WF₆ on unpassivated InAs(110) (coverage 0.64 per nm², intact) was studied in rev-vdW-DF2//r2SCAN+rVV10 (remark: the same calculation in r2SCAN+rVV10 missed its lab check), where its adsorption energy (negative if bound) equals -0.40 eV.